We ran DFT-PBE on Ge1 H2 Nb2 (space group I4/mmm, #139) and found that its formation energy is -0.22 eV per atom.
When Tm3ScNi8Sn4 (space group P-6m2) is calculated with DFT (r2SCAN), the formation energy is -0.54 eV per atom.
We ran DFT (r2SCAN) on Au1 Sn1 Th1 (space group P$\bar{6}$m2, #187) and found that its formation energy is -0.70 eV per atom.
When Cd1 Cl2 Ga2 Ge2 Te2 (space group P$\bar{3}$m1, #164) is calculated with r2SCAN+D4, the formation energy is -0.65 eV per atom.
When Hf5H3 (space group R-3m) is calculated with DFT-PBEsol, the formation energy is -0.31 eV per atom.
When La3 Li3 O12 W2 (space group P1, #1) is calculated with DFT (r2SCAN), the formation energy is -2.94 eV per atom.
When Al1 N2 P1 (space group P$\bar{1}$, #2) is calculated with DFT (r2SCAN), the formation energy is -0.81 eV per atom.
When As4 Sn3 Y1 (space group P4/mmm, #123) is calculated with DFT (r2SCAN), the formation energy is -0.43 eV per atom.